DFT results

With HSE06 on r2SCAN geometries, we obtain for a Ga atom (bonded to 4 O; 2.67 Å from the defect) at interstitial H (charge -1; as a hydroxyl; nearest metals Ga at 2.7 Å, In at 2.8 Å, In at 2.8 Å, Zn at 2.9 Å and In at 2.9 Å) in InGaZnO4 (amorphous) (remark: such values missed their lab check; a learned potential made the glass; it may ionize in a larger cell; metals trap two of the electrons, and in HSE06 such forms are almost never as stable as charge +1) a nuclear quadrupole coupling constant C_Q of ⁷¹Ga of 19.3 MHz.
With HSE06 on r2SCAN geometries, we obtain for a Ga atom (bonded to 4 O; 3.80 Å from the defect) at interstitial H (charge +1; as a hydroxyl; nearest metals Zn at 2.4 Å, Zn at 2.6 Å, In at 2.7 Å, In at 2.7 Å and In at 2.8 Å) in amorphous In-Ga-Zn oxide (In:Ga:Zn = 2:2:1) (remark: such values missed their lab check; a learned potential made the glass; the sign means little, as η is near 1) a nuclear quadrupole coupling constant C_Q of ⁷¹Ga of -10.4 MHz.
With HSE06 on r2SCAN geometries, we obtain for a Ga atom (bonded to 5 O; 3.86 Å from the defect) at interstitial H (charge +1; as a hydroxyl; nearest metals Zn at 2.5 Å, In at 2.6 Å, Ga at 2.6 Å, In at 2.7 Å and In at 3.0 Å) in amorphous 4:1:1 indium-gallium-zinc oxide (remark: such values missed their lab check; a learned potential made the glass) a nuclear quadrupole coupling constant C_Q of ⁷¹Ga of 15.5 MHz.
With r2SCAN meta-GGA, we obtain for a Ga atom (bonded to 4 O at 1.82 to 1.87 Å) (the lower in coupling of 2 such) in amorphous 1:2:1 indium-gallium-zinc oxide (defect-free, melt-quenched sample 3) (remark: such values missed their lab check; a learned potential made the glass) a nuclear quadrupole coupling constant C_Q of ⁷¹Ga of -10.2 MHz and an EFG asymmetry parameter η of 0.48.
Calculations on a Ga atom (bonded to 4 O; 3.48 Å from the defect) at an O vacancy holding one H (charge -1; as H on metal; the missing O was bonded to 1 In and 2 Ga; nearest metals Ga at 1.8 Å, In at 2.0 Å, Ga at 2.7 Å, Ga at 3.0 Å and Ga at 3.5 Å) in In-Ga-O in the amorphous phase (In:Ga at. ratio 3:1) with r2SCAN meta-GGA (remark: such values missed their lab check; a learned potential made the glass; it may ionize in a larger cell; metals trap two of the electrons, and in HSE06 such forms are almost never as stable as charge +1) yield a nuclear quadrupole coupling constant C_Q of ⁷¹Ga of -14.6 MHz and an EFG asymmetry parameter η of 0.63.
With r2SCAN with semicore states, we obtain for a Ga atom (bonded to 4 O at 1.83 to 1.87 Å) in amorphous 2:3:1 indium-gallium-zinc oxide (defect-free, melt-quenched sample 2) (remark: such values missed their lab check; a learned potential made the glass) a nuclear quadrupole coupling constant C_Q of ⁷¹Ga of 8.9 MHz.
With HSE06 on r2SCAN geometries, we obtain for a Ga atom (bonded to 5 O at 1.92 to 1.99 Å) (the lower in coupling of 2 such) in amorphous Ga2O3 (defect-free, quenched sample 2) (remark: such values missed their lab check; a learned potential made the glass) a nuclear quadrupole coupling constant C_Q of ⁷¹Ga of -14.1 MHz.
Calculations on a Ga atom (bonded to 4 O; 2.32 Å from the defect) at an O vacancy holding one H (charge +1; as H on metal; the missing O was bonded to 3 Ga; nearest metals Ga at 2.0 Å, Ga at 2.4 Å, Ga at 2.5 Å, Ga at 3.1 Å and Zn at 3.5 Å) in Ga-Zn-O in the amorphous phase (Ga:Zn at. ratio 5:1) with LAK on r2SCAN geometries (remark: such values missed their lab check; a learned potential made the glass) yield a nuclear quadrupole coupling constant C_Q of ⁷¹Ga of -30.9 MHz.
Calculations on a Ga atom (bonded to 4 O; 2.58 Å from the defect) at interstitial H (charge +1; as a hydroxyl; nearest metals Zn at 2.2 Å, Zn at 2.4 Å, Zn at 2.4 Å, Ga at 2.6 Å and Zn at 2.8 Å) in amorphous In-Ga-Zn oxide (In:Ga:Zn = 1:3:6) with LAK on r2SCAN geometries (remark: such values missed their lab check; a learned potential made the glass; includes a lasting rearrangement of the glass) yield a nuclear quadrupole coupling constant C_Q of ⁷¹Ga of -15.8 MHz.
With HSE06 on r2SCAN geometries, we obtain for a Ga atom (bonded to 4 O; 3.46 Å from the defect) at an O vacancy holding one H (charge +1; as H on metal; the missing O was bonded to 2 In and 2 Zn; nearest metals Zn at 1.8 Å, Zn at 2.0 Å, In at 2.3 Å, In at 2.6 Å and Ga at 3.4 Å) in amorphous 2:1:1 indium-gallium-zinc oxide (remark: such values missed their lab check; a learned potential made the glass) a nuclear quadrupole coupling constant C_Q of ⁷¹Ga of 19.2 MHz.
Calculations on a Ga atom (bonded to 4 O at 1.83 to 1.91 Å) in amorphous In-Ga-Zn oxide (In:Ga:Zn = 1:3:2) (defect-free, quenched sample 4) with r2SCAN meta-GGA (remark: such values missed their lab check; a learned potential made the glass) yield a nuclear quadrupole coupling constant C_Q of ⁷¹Ga of -9.2 MHz and an EFG asymmetry parameter η of 0.82.
Calculations on a Ga atom (bonded to 5 O at 1.89 to 2.14 Å) in In-Ga-O in the amorphous phase (In:Ga at. ratio 1:1) (defect-free, melt-quenched sample 4) with HSE06 on r2SCAN geometries (remark: such values missed their lab check; a learned potential made the glass) yield a nuclear quadrupole coupling constant C_Q of ⁷¹Ga of -18.8 MHz.
With HSE06 on r2SCAN geometries, we obtain for a Ga atom (bonded to 4 O at 1.82 to 1.90 Å) in Ga-Zn-O in the amorphous phase (Ga:Zn at. ratio 2:1) (defect-free, melt-quenched sample 2) (remark: such values missed their lab check; a learned potential made the glass) a nuclear quadrupole coupling constant C_Q of ⁷¹Ga of -12.6 MHz.
Calculations on a Ga atom (bonded to 5 O; to 6 O without the defect; 3.98 Å from the defect) at an O vacancy holding two H (charge 0; as two H on metals; the missing O was bonded to 3 Ga; nearest metals Ga at 1.8 Å, Ga at 2.0 Å, Ga at 2.4 Å, Ga at 2.8 Å and Zn at 3.2 Å) in amorphous 1:4:1 indium-gallium-zinc oxide with r2SCAN meta-GGA (remark: such values missed their lab check; a learned potential made the glass) yield a nuclear quadrupole coupling constant C_Q of ⁷¹Ga of 14.2 MHz and an EFG asymmetry parameter η of 0.58.
Calculations on a Ga atom (bonded to 4 O; 2.41 Å from the defect) at interstitial H (charge -1; as H on metal; nearest metals Zn at 1.7 Å, Zn at 1.9 Å, Ga at 2.4 Å, Ga at 3.2 Å and Zn at 3.3 Å) in Ga-Zn-O in the amorphous phase (Ga:Zn at. ratio 1:1) with r2SCAN meta-GGA (remark: such values missed their lab check; a learned potential made the glass; usually not the lowest form at this charge) yield a nuclear quadrupole coupling constant C_Q of ⁷¹Ga of -16.2 MHz and an EFG asymmetry parameter η of 0.83.
With LAK on r2SCAN geometries, we obtain for a Ga atom (bonded to 4 O; 2.97 Å from the defect) at interstitial H (charge +1; as a hydroxyl; nearest metals Zn at 2.5 Å, In at 2.7 Å, Ga at 2.8 Å, Ga at 3.0 Å and In at 3.1 Å) in amorphous 3:1:2 indium-gallium-zinc oxide (remark: such values missed their lab check; a learned potential made the glass; the structure isn't a minimum in HSE06) a nuclear quadrupole coupling constant C_Q of ⁷¹Ga of 13.4 MHz.